SiGe2N4 (P21/m)
functional: r2SCAN meta-GGA
highest zone-centre vibration of the computed cell: 991.5 cm⁻¹

In2SbAs (P-4m2, No. 115)
functional: r2SCAN meta-GGA
highest zone-centre vibration of the computed cell: 195.6 cm⁻¹
energy of mixing from InAs and InSb in the F-43m structure: 24.49 meV/atom

Ca3ZnF8 (Pm-3m)
functional: SevenNet-0 (machine-learned potential)
highest zone-centre vibration of the computed cell: 394.3 cm⁻¹

Cd4TeSe3 (P-43m, No. 215)
functional: bond-order (force field)
highest zone-centre vibration of the computed cell: 223.2 cm⁻¹
energy of mixing from CdTe and CdSe in the F-43m structure: 4.681 meV/atom

Eu4Cl5F3 (P-43m)
functional: SevenNet-l3i5 (machine-learned potential)
highest zone-centre vibration of the computed cell: 240.5 cm⁻¹

SnSiC2 (P-4m2, No. 115)
functional: PET-MAD-S 1.6 (machine-learned potential)
highest zone-centre vibration of the computed cell: 749.0 cm⁻¹
energy of mixing from SnC and SiC in the F-43m structure: 123.8 meV/atom

In2AlGaP3As (Pmm2, No. 25)
functional: GGA-PBE
highest zone-centre vibration of the computed cell: 378.0 cm⁻¹
energy of mixing from In2Al2P3As and In2Ga2P3As in the Pmm2 structure: 4.612 meV/atom

zinc-blende aluminium antimonide
functional: GGA-PBE
highest zone-centre vibration of the computed cell: 328.1 cm⁻¹

Hf4TeS3O20 (Pm)
functional: SevenNet-l3i5 (machine-learned potential)
highest zone-centre vibration of the computed cell: 1124 cm⁻¹
energy of mixing from HfSO5 and HfTeO5 in the Pnma structure: 10.03 meV/atom

MgZnCdHgSe4 (Pm, No. 6)
functional: r2SCAN meta-GGA
highest zone-centre vibration of the computed cell: 295.4 cm⁻¹
energy of mixing from MgCd2HgSe4 and MgZn2HgSe4 in the Pmm2 structure: 1.629 meV/atom

Pb2SeS (P4/mmm, No. 123)
functional: TPSS
highest zone-centre vibration of the computed cell: 98.31 cm⁻¹

SnPbS2 (P4/mmm)
functional: DFT-LDA
highest zone-centre vibration of the computed cell: 143.6 cm⁻¹

AlBN2, isolated sheet
functional: GGA-PBEsol
highest zone-centre vibration of the computed cell: 1283 cm⁻¹

LaBiAl2O6 (I-42m, No. 121)
functional: GGA-PBE
highest zone-centre vibration of the computed cell: 718.9 cm⁻¹

zinc-blende tin monocarbide
functional: PET-OMat-S+D3(BJ) (machine-learned potential)
highest zone-centre vibration of the computed cell: 637.6 cm⁻¹

HfTi3O8 (I-42m, No. 121)
functional: GGA-PBEsol
highest zone-centre vibration of the computed cell: 788.7 cm⁻¹

Al2SbAs (P-4m2, No. 115)
functional: TPSS
highest zone-centre vibration of the computed cell: 365.6 cm⁻¹
energy of mixing from AlAs and AlSb in the F-43m structure: 35.95 meV/atom

NaLi3C2O6 (C2/m, No. 12)
functional: GGA-PBEsol
highest zone-centre vibration of the computed cell: 1474 cm⁻¹

Al3BP4 (P-43m, No. 215)
functional: r2SCAN meta-GGA
highest zone-centre vibration of the computed cell: 573.1 cm⁻¹
energy of mixing from BP and AlP in the F-43m structure: 171.8 meV/atom

PbCd5S5Te (Cm)
functional: PET-OMat-S+D3(BJ) (machine-learned potential)
highest zone-centre vibration of the computed cell: 306.5 cm⁻¹

PbGeS2, isolated sheet
functional: SevenNet-l3i5 (machine-learned potential)
highest zone-centre vibration of the computed cell: 317.7 cm⁻¹

Be6MnFeCo2Zn6 (I-42m)
functional: SevenNet-l3i5 (machine-learned potential)
highest zone-centre vibration of the computed cell: 434.8 cm⁻¹
energy of mixing from Be3MnCoZn3 and Be3FeCoZn3 in the P-4m2 structure: -4.912 meV/atom

AlGaP2 (P-4m2)
functional: PBE+D3(BJ)
highest zone-centre vibration of the computed cell: 448.2 cm⁻¹

NaLi4ReO6 (C2)
functional: SevenNet-0 (machine-learned potential)
highest zone-centre vibration of the computed cell: 762.3 cm⁻¹
energy of mixing from Na5ReO6 and Li5ReO6 in the C2/m structure: 13.11 meV/atom

La3YAl4O12 (Im-3m, No. 229)
functional: r²SCAN+D3(BJ)-ATM
highest zone-centre vibration of the computed cell: 771.7 cm⁻¹

Si4GeC3 (P-43m, No. 215)
functional: GGA-PBEsol
highest zone-centre vibration of the computed cell: 649.9 cm⁻¹
energy of mixing from SiGe and SiC in the F-43m structure: 389.2 meV/atom

Na5LiC6 (Imm2, No. 44)
functional: r2SCAN meta-GGA
highest zone-centre vibration of the computed cell: 1920 cm⁻¹
energy of mixing from LiC and NaC in the Immm structure: 23.84 meV/atom

Mg3ZnS3O (Amm2)
functional: GGA-PBEsol
highest zone-centre vibration of the computed cell: 527.8 cm⁻¹

Hf2SnGeSi2N8 (Pm, No. 6)
functional: MACE-MPA-0 (machine-learned potential)
highest zone-centre vibration of the computed cell: 819.5 cm⁻¹

Hg3ZnSe2S2 (Pm, No. 6)
functional: GGA-PBEsol
highest zone-centre vibration of the computed cell: 279.8 cm⁻¹

SrPbRu2O6 (I-42m, No. 121)
functional: SevenNet-0 (machine-learned potential)
highest zone-centre vibration of the computed cell: 519.4 cm⁻¹

NaMgSb (Cmc2_1, No. 36)
functional: GGA-PBEsol
highest zone-centre vibration of the computed cell: 275.1 cm⁻¹